DFT results

Crystal, System, Theory, Remark, Result
"HfO2:N,H in the polar Pca21 orthorhombic phase, 1.56% N and 1.56% H anion-site substitution", "σ = 0, Hf32O62NH simulation cell, monodomain, direction 1 = longest axis, direction 3 = +P defined from the fluorite structure", PBEsol, not checked against measurements, stiffness coefficient C11 396 GPa; stiffness coefficient C22 396 GPa; stiffness coefficient C33 393 GPa; stiffness coefficient C23 133 GPa; stiffness coefficient C13 121 GPa; stiffness coefficient C12 154 GPa
polar orthorhombic (Pca21) HfO2 with Ba on 3.12% of the cation sites and W on 3.12% of the cation sites, "stress-free, one quasi-random Hf30BaWO64 cell, single domain, axis 1 the long one and 3 along the polarization as counted from fluorite", HSE06, not checked against measurements, stiffness coefficient C11 267 GPa; stiffness coefficient C22 383 GPa; stiffness coefficient C33 371 GPa; stiffness coefficient C23 125 GPa; stiffness coefficient C13 69 GPa; stiffness coefficient C12 107 GPa
"(Sr, Si)-codoped w-GaN with Sr on 25% and Si on 25% of cation sites", "zero stress, single Ga24Sr12Si12N48 SQS, monodomain state", HSE06, not checked against measurements, stiffness coefficient C11 200 GPa; stiffness coefficient C12 92 GPa; stiffness coefficient C13 57 GPa; stiffness coefficient C33 216 GPa; stiffness coefficient C44 56 GPa
polar orthorhombic (Pca21) Hf0.5Zr0.5O2 with Mg on 6.25% of the cation sites and compensating vacancies on 3.12% of the O sites, "(111) film at -2% biaxial strain, one quasi-random Hf15Zr15Mg2O62 cell, single domain, axis 1 the long one and 3 along the polarization as counted from fluorite", r2SCAN, not checked against measurements, stiffness coefficient C11 378 GPa; stiffness coefficient C22 402 GPa; stiffness coefficient C33 408 GPa; stiffness coefficient C23 141 GPa; stiffness coefficient C13 123 GPa; stiffness coefficient C12 156 GPa